[r2SCAN meta-GGA] ZnMgLaSr [F-43m]: volume-specific absorption cross-section σ_abs/V of a small sphere in H₂O (400–700 nm) = 30 μm²/μm³, volume-specific absorption cross-section σ_abs/V of a small sphere in H₂O (700–1350 nm) = 6.7 μm²/μm³